SevenNet-l3i5 (machine-learned potential) predicts that La2Cu2Ga in P4/mbm has a ΔH$_f$ of -0.32 eV atom⁻¹.
LDA+SOC gives the (110) surface of UNi$_2$In in #225 (4.5 Å thin film) (remark: doubtful: the run may have ended in a false, metastable or unconverged electronic or spin state) a vacuum work function of 3.42 eV.
HISS predicts that Sr$_2$Ir$_2$O$_7$ in #227 has a largest local spin magnetic moment μ$_{spin}$ of 1.066 μB.
DFT (r2SCAN) gives the (001) surface of Cu$_7$GaAl$_4$ in #2 (19.0 Å thin film) a surface energy σ of 1.15 J m⁻².
mBEEF predicts that a Ti-on-Sc substitution in ScTaCr$_4$ in #216 (substituted fraction x = 1/4) has a substitution energy E$_{sub}$ of -0.86 eV.
hybrid DFT (HSE06) predicts that a neutral Co monovacancy in Ti$_3$WCo$_2$ in #123 (vs. pure elements, 24 atoms/cell) (remark: doubtful: it includes the strain energy of another functional's geometry) has a formation energy of 1.31 eV.
DFT-PBEsol gives a 2D slab of TaSn$_2$S$_6$ in #12 (2-layer-thick film) a density of electronic states g(E) within roughly 0.2 eV on either side of the Fermi level of 0.182 states/eV per atom.
MS-PBEl gives the (11-20) surface of LiLuTe2 in R-3m (10.5 Å film) (remark: doubtful: it includes the strain energy of another functional's geometry) a surface energy σ of 0.56 J m⁻².
vdW-DF-cx gives the (100) surface of MnFeGe in #62 (12.8 Å thin film) (remark: doubtful: differences from other cells or methods may come from unequal k-meshes, smearings or other settings) a largest local spin magnetic moment μ$_{spin}$ of 3.641 μB.
DFT (r2SCAN) predicts that Rb$_2$LiAs in #63 (remark: doubtful) has a hole effective mass (harmonic mean over directions) of 3.012 mₑ.
DFT-PBEsol gives the (110) surface of MgIrRhAl in #216 (10.7 Å thin film) a surface energy σ of 2.18 J m⁻².
DFT-PBEsol predicts that the (11$\bar{2}$0) surface of BaHfAu$_2$Ga$_2$ in #187 (4.4 Å thin film) has a density of electronic states g(E) within roughly 0.2 eV on either side of the Fermi level of 0.845 states/eV per atom.
hybrid DFT (HSE06) predicts that Lu$_6$PS$_4$ in #63 has a calculated band gap of 0.00 eV.
MS-PBEl predicts that PtAg in #166 (remark: doubtful: it includes the strain energy of another functional's geometry) has a ΔH$_f$ of 0.01 eV atom⁻¹.
DFT (r2SCAN) gives the (10-10) surface of Nb2IrCo3 in P63/mmc (4.1 Å film) an average distance from each atom to its closest neighbor of 2.394 Å, a vertical distance between the film's topmost and bottommost nuclei of 2.811 Å and a shortest interatomic distance d$_{min}$ of 2.261 Å.
DFT-PBEsol predicts that the (100) surface of SrRhNiSb2 in P4/nmm (4.5 Å film) has a surface energy σ of 0.87 J m⁻².
hybrid DFT (HSE06) gives the (101) surface of Ta$_4$GaB in #124 (9.6 Å thin film) a calculated band gap of 0.00 eV.
DFT (r2SCAN) gives a Pt-on-Ir substitution in Ru$_3$Ir$_2$Co in #164 (dopant: Pt, 12.5%) a density of electronic states g(E) within roughly 0.4 eV on either side of the Fermi level of 1.007 states/eV per atom, a spin polarization P close to the Fermi level of -6.65 %, a net magnetic moment of the simulation cell (spin only) of 10.08 μB and a largest local spin magnetic moment μ$_{spin}$ of 2.003 μB.
DFT-PBEsol gives Ga substituting for Ge in BaAg2Ge2 in I4/mmm (25% Ga) a density of electronic states g(E) within roughly 0.4 eV on either side of the Fermi level of 0.392 states/eV per atom.
DFT (LDA) predicts that Si substituting for Ga (site 2 of 4) in In4Ga4SeTe7 in Pm (1 in 8) (remark: doubtful: it includes the strain energy of another functional's geometry) has a substitution energy E$_{sub}$ of 1.50 eV.
WC gives a (10$\bar{1}$1) thin film of Pt$_2$B (thickness of about 10 Å, with substitution of the outermost Pt by Pd) a vacuum work function of 5.02 eV.
DFT (LDA) gives an As-on-Sn substitution in RhSn$_2$ in #140 (dopant: As, 6.25%) a density of electronic states g(E) within roughly 0.4 eV on either side of the Fermi level of 0.414 states/eV per atom.
optB88-vdW predicts that the (10$\bar{1}$0) surface of La$_2$IrAg in #166 (12.1 Å thin film) has a density of electronic states g(E) within roughly 0.2 eV on either side of the Fermi level of 0.761 states/eV per atom.
hybrid DFT (HSE06) gives a (110) thin film of ordered Zr$_{0.5}$Ti$_{0.5}$Pd (ca. 13 Å thick, in the ordered crystal's own setting, outermost Pd sites occupied by Ni) a calculated band gap of 0.00 eV.